DFT results

Na<sub>2</sub>BiNbO<sub>6</sub> (R3, No. 146), neutral V<sub>O</sub>
functional: r2SCAN meta-GGA
net magnetic moment of the vacancy supercell relative to the pristine supercell: 0.00 μ_B

Mg<sub>2</sub>Zn<sub>16</sub>P<sub>6</sub>Se<sub>9</sub> (C222, No. 21), neutral V<sub>Zn</sub>
functional: r2SCAN+rVV10
net magnetic moment of the vacancy supercell relative to the pristine supercell: 0.00 μ_B